Within r2SCAN+rVV10, stannite CuZn2InSe4 is found to have a conduction-band density of states effective mass of 0.09 mₑ, a DOS effective mass md* for holes of 1.71 mₑ, a minimum CB to CB+1 separation ΔE_min around the CBM of 1.66 eV, an electron effective mass in the lightest direction of 0.09 mₑ, a heaviest principal electron mass of 0.11 mₑ and a splitting between the spin-up and spin-down conduction band minima of 0.00 eV.
Within DFT (r2SCAN), SrNdCuS3 (space group Pnma) is found to have a conduction-band density of states effective mass of 0.73 mₑ, a DOS effective mass md* for holes of 1.94 mₑ, a minimum CB to CB+1 separation ΔE_min around the CBM of 0.25 eV, an electron effective mass in the lightest direction of 0.37 mₑ, a heaviest principal electron mass of 1.05 mₑ and a splitting between the spin-up and spin-down conduction band minima of 0.00 eV.
Pb2CoWO6 (lead cobalt tungstate) (space group C2/m) was studied in r2SCAN+rVV10, where its conduction-band density of states effective mass equals 1.32 mₑ, its DOS effective mass md* for holes equals 7.37 mₑ, its minimum CB to CB+1 separation ΔE_min around the CBM equals 0.64 eV, its electron effective mass in the lightest direction equals 1.15 mₑ, its heaviest principal electron mass equals 2.00 mₑ and its splitting between the spin-up and spin-down conduction band minima equals 0.00 eV.
Ag2SnTe2Se (space group Cmc21) was studied in r2SCAN+rVV10, where its conduction-band density of states effective mass equals 0.06 mₑ, its DOS effective mass md* for holes equals 2.05 mₑ, its minimum CB to CB+1 separation ΔE_min around the CBM equals 0.71 eV, its electron effective mass in the lightest direction equals 0.05 mₑ, its heaviest principal electron mass equals 0.11 mₑ and its splitting between the spin-up and spin-down conduction band minima equals 0.00 eV.
Within r2SCAN+rVV10, Ca2(O2)F2 (space group P-3m1) is found to have a conduction-band density of states effective mass of 1.14 mₑ, a minimum CB to CB+1 separation ΔE_min around the CBM of 0.90 eV, an electron effective mass in the lightest direction of 0.97 mₑ, a heaviest principal electron mass of 1.32 mₑ, a splitting between the spin-up and spin-down conduction band minima of 0.00 eV and an energy separation to the next conduction band at the CBM of 1.05 eV.
Within DFT (r2SCAN), Sr4(CN2)N2 (space group Pnma) is found to have a conduction-band density of states effective mass of 0.47 mₑ, a DOS effective mass md* for holes of 8.52 mₑ, a minimum CB to CB+1 separation ΔE_min around the CBM of 0.33 eV, an electron effective mass in the lightest direction of 0.39 mₑ, a heaviest principal electron mass of 0.57 mₑ and a splitting between the spin-up and spin-down conduction band minima of 0.00 eV.
Within a calculation of effective masses (r2SCAN on HSE06's structure, without spin-orbit coupling), GeSiS4 (space group I222) is found to have a conduction-band density of states effective mass of 5.41 mₑ, a DOS effective mass md* for holes of 6.53 mₑ, an average hole effective mass of 2.99 mₑ, a minimum CB to CB+1 separation ΔE_min around the CBM of 1.07 eV, an electron effective mass in the lightest direction of 1.29 mₑ and a heaviest principal electron mass of 8.23 mₑ.
Within a calculation of effective masses (r2SCAN on HSE06's structure, without spin-orbit coupling), La3CdAlS7 (space group P63) is found to have a conduction-band density of states effective mass of 1.99 mₑ, a DOS effective mass md* for holes of 4.14 mₑ, an average hole effective mass of 2.42 mₑ, a minimum CB to CB+1 separation ΔE_min around the CBM of 0.19 eV, an electron effective mass in the lightest direction of 1.02 mₑ and a heaviest principal electron mass of 2.52 mₑ.
half-Heusler ScNiBi (space group F-43m) was studied in r2SCAN+rVV10, where its conduction-band density of states effective mass equals 2.57 mₑ, its DOS effective mass md* for holes equals 1.20 mₑ, its minimum CB to CB+1 separation ΔE_min around the CBM equals 1.48 eV, its electron effective mass in the lightest direction equals 0.73 mₑ, its heaviest principal electron mass equals 0.73 mₑ and its splitting between the spin-up and spin-down conduction band minima equals 0.00 eV.
Within DFT (r2SCAN), Cu2MgSiSeS3 (space group Pmn21) is found to have a conduction-band density of states effective mass of 0.26 mₑ, a DOS effective mass md* for holes of 2.04 mₑ, a minimum CB to CB+1 separation ΔE_min around the CBM of 0.43 eV, an electron effective mass in the lightest direction of 0.25 mₑ, a heaviest principal electron mass of 0.32 mₑ and a splitting between the spin-up and spin-down conduction band minima of 0.00 eV.
GaSiO3 (space group P21) was studied in r2SCAN+rVV10, where its conduction-band density of states effective mass equals 3.64 mₑ, its DOS effective mass md* for holes equals 4.13 mₑ, its minimum CB to CB+1 separation ΔE_min around the CBM equals 0.26 eV, its electron effective mass in the lightest direction equals 1.30 mₑ, its heaviest principal electron mass equals 7.01 mₑ and its splitting between the spin-up and spin-down conduction band minima equals 0.00 eV.
ZnCN2 (zinc cyanamide) (space group I-42d) was studied in r2SCAN+rVV10, without spin-orbit coupling, at 300 K, where its conduction-band density of states effective mass equals 0.75 mₑ and its DOS effective mass md* for holes equals 8.32 mₑ.
Zn2Al2O5 (space group R3m) was studied in r2SCAN, without spin-orbit coupling, at 300 K, where its conduction-band density of states effective mass equals 0.34 mₑ and its DOS effective mass md* for holes equals 5.94 mₑ.
scheelite-type SrMoO4 (space group I41/a) was studied in r2SCAN+rVV10, where its conduction-band density of states effective mass equals 3.04 mₑ, its DOS effective mass md* for holes equals 6.44 mₑ, its minimum CB to CB+1 separation ΔE_min around the CBM equals 0.09 eV, its electron effective mass in the lightest direction equals 2.24 mₑ, its heaviest principal electron mass equals 6.70 mₑ and its splitting between the spin-up and spin-down conduction band minima equals 0.00 eV.
orthorhombic zinc silicon nitride was studied in DFT (r2SCAN), where its conduction-band density of states effective mass equals 0.34 mₑ, its DOS effective mass md* for holes equals 4.13 mₑ, its minimum CB to CB+1 separation ΔE_min around the CBM equals 2.01 eV, its electron effective mass in the lightest direction equals 0.33 mₑ, its heaviest principal electron mass equals 0.38 mₑ and its splitting between the spin-up and spin-down conduction band minima equals 0.00 eV.
Within r2SCAN+rVV10, CaGaO2Cl (space group C2/m) is found to have a conduction-band density of states effective mass of 0.42 mₑ, a DOS effective mass md* for holes of 18.91 mₑ, a minimum CB to CB+1 separation ΔE_min around the CBM of 2.00 eV, an electron effective mass in the lightest direction of 0.38 mₑ, a heaviest principal electron mass of 0.51 mₑ and a splitting between the spin-up and spin-down conduction band minima of 0.00 eV.